DFT results

Task: estimate the r²SCAN result for a Zn atom (bonded to 4 O; 3.64 Å from the defect) at an O vacancy (charge +2; the missing O was bonded to 3 In and 1 Zn; nearest metals In at 2.3 Å, In at 2.4 Å, In at 2.7 Å, Zn at 2.8 Å and Zn at 3.2 Å) in amorphous In-Zn oxide (In:Zn = 1:5) (remark: such values missed their lab check; a learned potential made the glass; the sign means little, as η is near 1).
Answer: ⁶⁷Zn NQCC (C_Q) -11.7 MHz and quadrupole asymmetry parameter η 1

Q: What does r²SCAN give for a Zn atom (bonded to 4 O; 3.94 Å from the defect) at an O vacancy holding one H (charge -1; as H on metal; the missing O was bonded to 4 Zn; nearest metals Zn at 1.8 Å, Zn at 1.8 Å, Zn at 2.0 Å, Zn at 2.2 Å and Ga at 3.1 Å) in non-crystalline Ga-Zn oxide of metal composition Ga:Zn = 1:2 (remark: such values missed their lab check; a learned potential made the glass; it may ionize in a larger cell; metals trap two of the electrons, and in HSE06 such forms are almost never as stable as charge +1)?
A: The ⁶⁷Zn NQCC (C_Q) is -18.3 MHz and the quadrupole asymmetry parameter η is 0.53.

Task: estimate the r²SCAN result for a Zn atom (bonded to 4 O; to 5 O without the defect; 3.36 Å from the defect) at an O vacancy (charge +2; the missing O was bonded to 2 In and 1 Zn; nearest metals In at 2.1 Å, Zn at 2.2 Å, In at 2.3 Å, Zn at 2.6 Å and Zn at 3.2 Å) in non-crystalline In-Zn oxide of metal composition In:Zn = 1:2 (remark: such values missed their lab check; a learned potential made the glass; the sign means little, as η is near 1).
Answer: ⁶⁷Zn NQCC (C_Q) 16.4 MHz and quadrupole asymmetry parameter η 0.95

Task: estimate the r2SCAN with semicore states result for a Zn atom (bonded to 5 O at 1.90 to 2.37 Å) in a-In–Ga–Zn–O with cation ratio In:Ga:Zn = 2:3:1 (melt-quench model no. 3, without defects) (remark: such values missed their lab check; a learned potential made the glass).
Answer: ⁶⁷Zn NQCC (C_Q) -24.5 MHz

Task: estimate the r²SCAN result for a Zn atom (bonded to 4 O; 3.48 Å from the defect) at interstitial H (charge -1; as a hydroxyl; nearest metals Zn at 2.4 Å, Zn at 2.4 Å, Zn at 2.5 Å, Zn at 2.8 Å and In at 2.9 Å) in a-In–Ga–Zn–O with cation ratio In:Ga:Zn = 1:1:2 (remark: such values missed their lab check; a learned potential made the glass; it may ionize in a larger cell; metals trap two of the electrons, and in HSE06 such forms are almost never as stable as charge +1; includes a lasting rearrangement of the glass).
Answer: ⁶⁷Zn NQCC (C_Q) -10.0 MHz and quadrupole asymmetry parameter η 0.89

Q: What does r²SCAN give for a Zn atom (bonded to 4 O; 3.82 Å from the defect) at an O vacancy holding two H (charge +2; as one H on metal and a hydroxyl; the missing O was bonded to 3 In and 1 Zn; nearest metals In at 2.1 Å, In at 2.3 Å, Zn at 2.3 Å, In at 2.6 Å and Ga at 3.3 Å) in a-In–Ga–Zn–O with cation ratio In:Ga:Zn = 4:1:1 (remark: such values missed their lab check; a learned potential made the glass)?
A: The ⁶⁷Zn NQCC (C_Q) is -28.7 MHz and the quadrupole asymmetry parameter η is 0.69.

Q: What does r²SCAN give for a Zn atom (bonded to 5 O; to 4 O without the defect; 3.85 Å from the defect) at interstitial H (charge -1; as H on metal; nearest metals Zn at 1.6 Å, Zn at 1.6 Å, Ga at 2.7 Å, Ga at 3.0 Å and Ga at 3.4 Å) in non-crystalline Ga-Zn oxide of metal composition Ga:Zn = 1:1 (remark: such values missed their lab check; a learned potential made the glass; usually not the lowest form at this charge; includes a lasting rearrangement of the glass)?
A: The ⁶⁷Zn NQCC (C_Q) is 21.2 MHz and the quadrupole asymmetry parameter η is 0.63.

Q: What does r2SCAN with semicore states give for a Zn atom (bonded to 4 O at 1.92 to 2.02 Å) in non-crystalline Ga-Zn oxide of metal composition Ga:Zn = 1:5 (melt-quench model no. 7, without defects) (remark: such values missed their lab check; a learned potential made the glass)?
A: The ⁶⁷Zn NQCC (C_Q) is 27.1 MHz.

Q: What does LAK on r2SCAN geometries give for a Zn atom (bonded to 4 O; 2.84 Å from the defect) at interstitial H (charge +1; as a hydroxyl; nearest metals Zn at 2.3 Å, Zn at 2.5 Å, Zn at 2.8 Å, Ga at 3.1 Å and Zn at 3.1 Å) in a-In–Ga–Zn–O with cation ratio In:Ga:Zn = 3:1:2 (remark: such values missed their lab check; a learned potential made the glass)?
A: The ⁶⁷Zn NQCC (C_Q) is 12.9 MHz.

Q: What does r2SCAN with semicore states give for a Zn atom (bonded to 4 O at 1.92 to 2.06 Å) in non-crystalline In-Zn oxide of metal composition In:Zn = 1:3 (melt-quench model no. 5, without defects) (remark: such values missed their lab check; a learned potential made the glass)?
A: The ⁶⁷Zn NQCC (C_Q) is 15.6 MHz.

Task: estimate the HSE06 on r2SCAN geometries result for a Zn atom (bonded to 4 O; 3.08 Å from the defect) at interstitial H (charge +1; as a hydroxyl; nearest metals Ga at 2.3 Å, In at 2.5 Å, In at 2.5 Å, Ga at 2.6 Å and Ga at 2.8 Å) in a-In–Ga–Zn–O with cation ratio In:Ga:Zn = 1:4:1 (remark: such values missed their lab check; a learned potential made the glass).
Answer: ⁶⁷Zn NQCC (C_Q) 17.7 MHz

Q: What does LAK on r2SCAN geometries give for a Zn atom (bonded to 4 O; 3.43 Å from the defect) at an O vacancy holding two H (charge 0; as two H on metals; the missing O was bonded to 1 Ga and 3 Zn; nearest metals Ga at 1.6 Å, Zn at 2.1 Å, Zn at 2.2 Å, Zn at 2.7 Å and Zn at 3.4 Å) in a-In–Ga–Zn–O with cation ratio In:Ga:Zn = 1:3:6 (remark: such values missed their lab check; a learned potential made the glass)?
A: The ⁶⁷Zn NQCC (C_Q) is 18.6 MHz.

Q: What does r²SCAN give for a Zn atom (bonded to 4 O; 2.55 Å from the defect) at an O vacancy with one H 2.2 Å away (charge -1; as H on metal; the missing O was bonded to 1 In, 1 Ga and 1 Zn; the metals nearest to the vacant site are In at 1.6 Å, Ga at 1.7 Å, Zn at 2.5 Å, Zn at 2.7 Å and Ga at 3.7 Å) in amorphous InGaZnO₄ (remark: such values missed their lab check; a learned potential made the glass; metals trap two of the electrons, and in HSE06 such forms are almost never as stable as charge +1)?
A: The ⁶⁷Zn NQCC (C_Q) is 34.5 MHz and the quadrupole asymmetry parameter η is 0.83.

Q: What does LAK on r2SCAN geometries give for a Zn atom (bonded to 4 O at 1.91 to 2.03 Å) in a-In–Ga–Zn–O with cation ratio In:Ga:Zn = 5:1:6 (melt-quench model no. 6, without defects) (remark: such values missed their lab check; a learned potential made the glass)?
A: The ⁶⁷Zn NQCC (C_Q) is 30.7 MHz.

Task: estimate the r2SCAN with semicore states result for a Zn atom (bonded to 4 O at 1.94 to 2.00 Å) in amorphous In-Zn oxide (In:Zn = 2:1) (defect-free, quenched sample 7) (remark: such values missed their lab check; a learned potential made the glass; the sign means little, as η is near 1).
Answer: ⁶⁷Zn NQCC (C_Q) 16.0 MHz

Task: estimate the LAK on r2SCAN geometries result for a Zn atom (bonded to 5 O; 2.46 Å from the defect) at interstitial H (charge -1; as a hydroxyl; nearest metals Ga at 2.4 Å, Zn at 2.5 Å, Zn at 2.7 Å, Ga at 3.2 Å and Ga at 3.2 Å) in non-crystalline Ga-Zn oxide of metal composition Ga:Zn = 2:1 (remark: such values missed their lab check; a learned potential made the glass; metals trap two of the electrons).
Answer: ⁶⁷Zn NQCC (C_Q) 15.8 MHz